Calculated properties

At the transition-state theory on optB88-vdW//r2SCAN+rVV10 level, the reaction RuCpEt(CO)2 → C9H9O2Ru* + H* (by C-H scission, with the H going to the surface's N; RuCpEt(CO)2 = dicarbonyl(cyclopentadienyl)(ethyl)ruthenium) on bare (100) face of TiN (lateral cell area 1.16 nm², under 10 Pa of gas) (remark: r2SCAN+rVV10 missed its lab check on sticking probabilities; the product can fall back, so it assumes a further step that takes 1 s; with estimated vibrations) shows a lg(r_net / s⁻¹) per site, competing pathways excluded, T = 150 °C of -15.1, a lg(r_net / s⁻¹) per site, competing pathways excluded, T = 250 °C of -13.3, a lg(r_net / s⁻¹) per site, competing pathways excluded, T = 350 °C of -13.8 and a lg(r_net / s⁻¹) per site, competing pathways excluded, T = 450 °C of -14.1. According to transition-state theory on HSE06-D3(BJ)//r2SCAN+rVV10, tetrakis(dimethylamido)hafnium adsorbed on a full inhibitor layer of (dimethylamino)dimethyl(3,3,3-trifluoropropyl)silane (bound by SiMe2(C2H4CF3)(NMe2) + H* → SiC5H10F3* + C2H7N; 1.7 per nm²), less one molecule per cell, on amorphous HfO2 with 6.7 OH/nm² (surface cell area 1.19 nm²) (remark: not checked against measurements; one patch of a glass that a learned potential made; with estimated vibrations) has an Arrhenius activation energy Ea,des for desorption of the intact molecule, T = 250 °C of 1.41 eV, a log10 of the first-order rate constant for molecular desorption in s⁻¹ at 150 °C of 2.3, a log10 of the first-order rate constant for molecular desorption in s⁻¹ at 250 °C of 5.5 and a log10 of the first-order rate constant for molecular desorption in s⁻¹ at 350 °C of 7.7. According to rev-vdW-DF2//r2SCAN+rVV10, tricarbonyl(trimethylenemethane)ruthenium adsorbed on a full inhibitor layer of (dimethylamino)trimethylsilane (bound by SiMe3(NMe2) → SiC3H9* + C2H6N*; 0.7 per nm²) on dried amorphous SiO2, with strained, exposed Si and 1.4 free OH per nm² (1.45 nm² cell) (remark: not checked against measurements; one patch of a glass that a learned potential made; the slab has a lower form) has an energy of molecular adsorption, with negative values meaning bound of -0.59 eV. At the rev-vdW-DF2//r2SCAN+rVV10 level, the reaction Hf(MeCp)2Me2 → Hf(MeCp)2Me* + Me* (Hf(MeCp)2Me2 = dimethylbis(methylcyclopentadienyl)hafnium) on clean (0001) surface of ruthenium (surface cell area 1.57 nm²) (remark: not checked against measurements; other bonds change too) shows an annealed-surface reaction energy, separated reactants to adsorbed products of -3.76 eV. At the transition-state theory on rev-vdW-DF2//r2SCAN+rVV10 level, (cyclopentadienyl)tris(dimethylamido)hafnium adsorbed on a full inhibitor layer of hexanethiol (bound by HexSH → C6H13S* + ½ H2; 6.1 per nm²) on bare W(110) (1.48 nm² cell, gas at 10 Pa) (remark: not checked against measurements; with estimated vibrations) shows a log10 θeq of the intact molecule at 250 °C, neglecting reactions of -11.3. According to transition-state theory on optB88-vdW//r2SCAN+rVV10, the reaction [C5H4N]* + Ru(PhEt)(Et-chd) → [C5H4N]Ru(PhEt)* + Et-chd (Ru(PhEt)(Et-chd) = (1-ethyl-1,4-cyclohexadiene)(ethylbenzene)ruthenium) at a full inhibitor layer of pyridine (bound by pyridine → C5H4N* + ½ H2; 4.7 per nm²) on clean (111) surface of copper (lateral cell area 1.48 nm², under 10 Pa of gas) (remark: not checked against measurements; a surface atom is drawn up, over an unknown barrier; from a constrained structure, not a true saddle; the final products' energy is unknown; with estimated vibrations) has a lg(r_net / s⁻¹) per site, competing pathways excluded, T = 150 °C of -27.9, a lg(r_net / s⁻¹) per site, competing pathways excluded, T = 250 °C of -22.4 and a lg(r_net / s⁻¹) per site, competing pathways excluded, T = 350 °C of -18.7. According to transition-state theory on rev-vdW-DF2//r2SCAN+rVV10, the reaction MoO2Br* + H2 → (MoO2Br·H2)* (with its H-H bond parted) on amorphous MoO3 (OH coverage 4.1 nm⁻²) as native molybdenum oxide, functionalized via O-H* + MoO2Br2 → O-MoO2Br* + HBr (lateral cell area 1.46 nm², under 10 Pa of gas) (remark: not checked against measurements; a structure isn't fully relaxed; one patch of a glass that a learned potential made; the path was followed in a higher electronic state; the precursor's own reaction is doubtful; with estimated vibrations) has a log10 of the rate constant from the adsorbed state in s⁻¹ at 250 °C of -6.1.